When orthorhombic RhAsO$_4$ (Cmmm) is calculated with DFT (r2SCAN), the absorption cross section per unit volume of a small sphere in water from 400 to 700 nm is 5.1 μm²/μm³ and the absorption cross section per unit volume of a small sphere in water from 700 to 1350 nm is 0.60 μm²/μm³. We ran r2SCAN+rVV10 shifted to the HSE06 gap on Na3BaSr2As2P (Amm2) and found that its calculated blueshift of the absorption onset from the bandgap is 0.04 eV, its threshold energy for direct absorption of 10 per micrometer is 2.32 eV, its coefficient of direct absorption for 589 nm light is 4.1 per μm and its ideal solar conversion efficiency of a 0.5 micron thick PV cell without phonon-assisted absorption is 26.0 %. We ran hybrid DFT (HSE06) on monoclinic C$_5$H$_5$N$_3$O (P2$_1$/c) and found that its calculated minimum direct band gap is 4.24 eV and its calculated band gap including spin-orbit coupling is 4.22 eV. We ran hybrid DFT (HSE06) on cubic K$_2$CuRhCl$_6$ (Fm$\bar{3}$m) and found that its calculated minimum direct band gap is 2.06 eV and its calculated band gap including spin-orbit coupling is 1.44 eV.